Computed values

- sublimation Cu3(C5H7N2)3(s) → Cu3(C5H7N2)3(g) (C5H7N2 has SMILES Cc1cc(C)[n-]n1), crystalline molecular solid, P$\bar{1}$ symmetry, primitive-cell Z = 2: PBE0-D4//rev-vdW-DF2 (remark: the same calculation in rev-vdW-DF2 missed its lab check on differences between like compounds) static sublimation energy (no vibrations) 184.9 kJ/mol, sublimation enthalpy at 298 K (estimated as the static energy minus 2RT) 179.9 kJ/mol, D4 dispersion part of the static sublimation energy 194.5 kJ/mol
- calcium-doped ZrO$_{2}$ in the polar Pca2_1 phase, Ca on 3.12% of cation sites with compensating V_O on 1.56% of O sites, (001) film, -2% biaxial strain, Zr$_{31}$CaO$_{63}$ SQS cell, homogeneous polarization switching via the tetragonal phase: GGA-PBEsol (remark: the same calculation in r2SCAN+rVV10 missed its lab check; real films switch at far lower fields) intrinsic coercive field from the path's steepest slope (forward) 7.6 MV/cm, intrinsic coercive field from the path's steepest slope (backward) 6.1 MV/cm
- solution-phase reaction SiH$_{2}$F(GeH$_{3}$) + H$_{2}$O$_{2}$ → H$_{2}$O + SiHF(OH)(GeH$_{3}$) (solvent: water), 1 M undissociated species in pure water, implicit solvent only: ωB97M-V/SMD//B3LYP-D4 (remark: checked against only a few measurements) Gibbs energy of reaction at 25 °C -439.7 kJ/mol, electronic energy of reaction -457.4 kJ/mol
- MeOH adsorbed on a free monolayer of WS2, coverage 0.72 per nm², intact: r2SCAN+rVV10 shortest nonbonded distance from adsorbate O to surface S 3.24 Å, largest change in C-H bond length on adsorption 0.007 Å, largest change in C-O bond length on adsorption 0.002 Å, largest change in O-H bond length on adsorption 0.001 Å
- m-Hf$_{0.5}$Zr$_{0.5}$O$_{2}$ (P21/c), Hf$_{16}$Zr$_{16}$O$_{64}$ SQS supercell, one configuration, matched to the polar phase's (001) plane at +2% biaxial strain, own lowest-energy orientation: DFT-LDA (remark: not checked against measurements) mean static permittivity (at fixed strain) 18.3, static permittivity normal to the film (at fixed strain, with its long axis in the film's plane and its twofold axis in the film's plane) 21.0, mean optical permittivity 5.12, lowest principal static permittivity (at fixed strain) 15.3, middle principal static permittivity (at fixed strain) 18.5, highest principal static permittivity (at fixed strain) 21.0
- gaseous SiMe3(NHMe), name: trimethyl(methylamino)silane: binary-encounter-Bethe (BEB) theory on Hartree-Fock orbitals with an ωB97M-V threshold (remark: not checked against measurements) electron-impact ionization rate coefficient (Maxwellian electrons, kT = 2 eV) 4.1e-16 m³/s, electron-impact ionization rate coefficient (Maxwellian electrons, kT = 3 eV) 3.2e-15 m³/s, electron-impact ionization rate coefficient (Maxwellian electrons, kT = 5 eV) 2.1e-14 m³/s, electron-impact ionization rate coefficient (Maxwellian electrons, kT = 10 eV) 1.1e-13 m³/s
- a-InGaZnO$_{4}$ obtained at a quenching rate of 3 K ps⁻¹, O atom (bonded to 1 In, 1 Ga and 1 Zn; 2.55 Å from the defect) at an O vacancy (charge +2; the missing O was bonded to 2 In, 1 Ga and 1 Zn; nearest metals Zn at 2.0 Å, In at 2.4 Å, Ga at 2.6 Å, In at 2.8 Å and Zn at 3.2 Å): r2SCAN meta-GGA (remark: such values missed their lab check; a learned potential made the glass) quadrupole coupling C_Q of ¹⁷O 6.04 MHz, field-gradient asymmetry η 0.19
- a Si dangling bond (backed by three N) near the interface of Si3N4 on the polar faces of GaN, 1.0 Å into the amorphous Si3N4 from interface 2, the N face, (000-1), of GaN against Si3N4, total charge 0, reaction: Si-H + HF → Si-F + H2: RPBE + transition-state theory with a kT/h prefactor (remark: one path at one site in one model; not checked against measurements) log10 of the zero-point-corrected forward rate per second (at 125 °C) -9.8, log10 of the zero-point-corrected forward rate per second (at 400 °C) -0.3, log10 of the zero-point-corrected reverse rate per second (at 125 °C) -5.9, log10 of the zero-point-corrected reverse rate per second (at 400 °C) 2.0
- amorphous multicomponent oxide with In, Ga and Zn cations in a mole ratio of 2:3:1, 36 Ga atoms, undefected host, quenched structure no. 2: LAK on r2SCAN geometries (remark: such values missed their lab check; a learned potential made the glass) mean size of the quadrupole coupling C_Q of ⁷¹Ga (over all) 16.3 MHz, mean size of the quadrupole coupling C_Q of ⁷¹Ga (over the 23 bonded to 4 O) 17.0 MHz, mean size of the quadrupole coupling C_Q of ⁷¹Ga (over the 12 bonded to 5 O) 15.3 MHz
- aqueous cleavage of the Si-H bond of SiH(SiH3)2-H (a cluster model of silicon) by HF2⁻ with NH4⁺, explicit solvation by 3 extra waters, 1 molar etchant in preassociated form, associative channel: ωB97M-V/SMD//B3LYP-D4 (remark: this method missed its lab check) electronic energy of the reactant complex relative to the separated reactants -20.9 kJ/mol, electronic energy of the first transition state relative to the separated reactants (Si-F forms and 2 H transfers) 24.8 kJ/mol, electronic energy of the intermediate relative to the separated reactants (adduct) 17.0 kJ/mol, electronic energy of the second transition state relative to the separated reactants (Si-H breaks and H transfer) 31.4 kJ/mol, electronic energy of the product complex relative to the separated reactants -74.0 kJ/mol
- SiICH$_{3}$ on tetragonal WSi$_{2}$(112) with Si termination: rev-vdW-DF2 (remark: this method missed its lab check) formation energy (against CH4(g), SiH4(g), HI(g) and H2(g)) -1.52 eV
- a-Si:H (10% H, H$_{12}$Si$_{108}$ cell), one NH3 molecule: transition-state theory on PBE0-D3(BJ) on r2SCAN+rVV10 geometries (remark: not checked against measurements; a learned potential made the glass; for the intact gas, which may also react with the glass; uncertain by an order of magnitude or more; a real film may be far more permeable; in some cells the gas only turns or shifts at the saddle, or the barrier is only a lower bound for its path, or a lower path may be missing, or the top is approximate, as no saddle converged, or what the saddle joins is unconfirmed, or another electronic state may be lower) log10 of the permeability in mol/(m s Pa) (dilute gas, 200 °C, median over 5 cells) -43.6, log10 of the permeability in mol/(m s Pa) (dilute gas, 400 °C, median over 5 cells) -35.3